Simulation summary

## KLaZr2O6 in I-42m, +4.5% biaxial strain in the (100) plane
DFT (PBE) results
hole conductivity effective mass (directional harmonic mean): 1.351 mₑ

## NbO8Si2Y in No. 82, biaxially strained by +1.5% in the (100) plane, cell otherwise fixed
DFT (PBE) results
hole conductivity effective mass (directional harmonic mean): 1.530 mₑ

## Si2GeO6 in C2
r²SCAN+rVV10 results
remark: doubtful
hole conductivity effective mass (directional harmonic mean): 3.258 mₑ

## Ge3Si3N8 in Pm, -3% uniaxial strain along [001], other dimensions held
DFT (PBEsol) results
hole conductivity effective mass (directional harmonic mean): 1.281 mₑ
uniaxial tensile stress (negative in compression): -10.04 GPa

## GeO2Pb in No. 8, at 1 GPa
DFT (LDA) results
hole conductivity effective mass (directional harmonic mean): 2.798 mₑ

## AlBiO3 in No. 167
DFT (PBEsol) results
hole conductivity effective mass (directional harmonic mean): 1.033 mₑ

## Ba3SnTi2O9 in P4/mmm
DFT (PBEsol) results
remark: doubtful
hole conductivity effective mass (directional harmonic mean): 1.337 mₑ

## B4GaP5 in No. 8
PBE+D3(BJ) results
remark: doubtful
hole conductivity effective mass (directional harmonic mean): 0.349 mₑ

## AlGaO3 in No. 148
DFT (PBE) results
hole conductivity effective mass (directional harmonic mean): 1.628 mₑ

## AsCo2S2Sb in No. 4
DFT (PBE) results
hole conductivity effective mass (directional harmonic mean): 0.535 mₑ

## AlBiO6Y2 in No. 225
DFT (PBE) results
remark: doubtful
hole conductivity effective mass (directional harmonic mean): 1.432 mₑ

## Sc3GaAl2N6 in Amm2, +1.2% biaxial strain in the (100) plane
DFT (r2SCAN) results
hole conductivity effective mass (directional harmonic mean): 0.424 mₑ
strain-induced change in total energy: 3.577 meV/atom
mean in-plane stress (negative in compression): 4.088 GPa

## S2Se3TeZn6 in No. 156
DFT (PBEsol) results
remark: doubtful: the gap is so narrow that the bands may be inverted
hole conductivity effective mass (directional harmonic mean): 0.268 mₑ

## Ga5AlP6 in Cm, -3% uniaxial strain along [010]
DFT (PBE) results
hole conductivity effective mass (directional harmonic mean): 0.232 mₑ
strain-induced change in total energy: 8.294 meV/atom
uniaxial tensile stress (negative in compression): -4.205 GPa

## O3PbRb2 in No. 63
DFT (PBEsol) results
remark: doubtful
hole conductivity effective mass (directional harmonic mean): 2.269 mₑ

## In2GaP3 in P3m1
DFT (PBEsol) results
hole conductivity effective mass (directional harmonic mean): 0.141 mₑ

## BrFSr in No. 129, same cell size and shape as SrFCl
rev-vdW-DF2 results
hole conductivity effective mass (directional harmonic mean): 1.023 mₑ

## GaO7ScSi2 in No. 5
DFT (r2SCAN) results
hole conductivity effective mass (directional harmonic mean): 2.159 mₑ

## SSe7Sn8 in No. 8
RPBE results
remark: doubtful
hole conductivity effective mass (directional harmonic mean): 0.343 mₑ

## reidite (O4SiZr) in No. 88, biaxially strained by +2% in the (100) plane, cell otherwise fixed
DFT (r2SCAN) results
hole conductivity effective mass (directional harmonic mean): 1.507 mₑ

## Al2InO6Sc in No. 146, under uniaxial strain of -3% in the [0001] direction
DFT (PBE) results
hole conductivity effective mass (directional harmonic mean): 0.943 mₑ
strain-induced change in total energy: 6.549 meV/atom
uniaxial tensile stress (negative in compression): -6.417 GPa

## GeO8Sn3 in No. 12, +1.5% (010) biaxial strain
DFT (PBEsol) results
hole conductivity effective mass (directional harmonic mean): 1.473 mₑ
strain-induced change in total energy: 4.254 meV/atom
mean in-plane stress (negative in compression): 4.208 GPa

## Al7InN8 in No. 8
DFT (PBEsol) results
hole conductivity effective mass (directional harmonic mean): 0.945 mₑ

## Cu2LiNaTe2 in No. 164
DFT (LDA) results
hole conductivity effective mass (directional harmonic mean): 0.221 mₑ

## MgCd2STe2 in Imm2
DFT (LDA) results
hole conductivity effective mass (directional harmonic mean): 0.248 mₑ
Voigt–Reuss–Hill shear modulus: 13.57 GPa
Young's modulus (Voigt–Reuss–Hill average): 37.56 GPa
ν (Hill average): 0.383
longitudinal wave speed cL in a polycrystal: 3.737 km/s

## chalcopyrite GeP2Zn in No. 122, under uniaxial strain of +0.5% in the [001] direction
r²SCAN+D3(BJ) results
hole conductivity effective mass (directional harmonic mean): 0.263 mₑ
experimental value: unstrained GeP2Zn (I-42d): hole mass 0.5 m_e (260 to 430 K, transport)

## Ge2S5SbSc in No. 156
DFT (LDA) results
hole conductivity effective mass (directional harmonic mean): 0.558 mₑ

## Ba4O15SnZr5 in No. 65
DFT (PBE) results
remark: doubtful
hole conductivity effective mass (directional harmonic mean): 1.374 mₑ

## CdInO4Sc in No. 160, -2% (11-20) biaxial strain
DFT (PBEsol) results
remark: doubtful
hole conductivity effective mass (directional harmonic mean): 1.637 mₑ

## LaNa2O4Y in No. 12, under uniaxial strain of -1% in the [100] direction
DFT (r2SCAN) results
hole conductivity effective mass (directional harmonic mean): 1.518 mₑ
strain-induced change in total energy: 0.427 meV/atom
uniaxial tensile stress (negative in compression): -0.920 GPa

## SeTeZn2 in No. 6, -0.75% (001) biaxial strain
DFT (PBE) results
hole conductivity effective mass (directional harmonic mean): 0.225 mₑ

## ScCu2InO4 in C2/m
rSCAN results
remark: doubtful
hole conductivity effective mass (directional harmonic mean): 3.522 mₑ